B2 CdTm / r²SCANh / isotropic shear modulus: 35.6 GPa / isotropic Young's modulus: 90.9 GPa / isotropic Poisson's ratio: 0.275 / elastic constant C11: 92.1 GPa / elastic constant C12: 54.9 GPa / elastic constant C13: 54.9 GPa